| Compound | System | Theory | Remark | Arrhenius activation energy for desorption of the gaseous product at 250 °C [eV] | lg(k<sub>des</sub>/s⁻¹) for gaseous product desorption, T = 250 °C |
|---|---|---|---|---|---|
| adsorbate-free amorphous HfO<sub>2</sub> | reaction Ru(PhEt)(Et-chd) → Ru(PhEt)* + Et-chd (Ru(PhEt)(Et-chd) = (1-ethyl-1,4-cyclohexadiene)(ethylbenzene)ruthenium), 1.19 nm² surface unit cell, gas-phase pressure of 10 Pa | transition-state theory on rev-vdW-DF2//r2SCAN+rVV10 | this method missed its lab check on desorption; one patch of a glass that a learned potential made | 0.68 | 10.3 |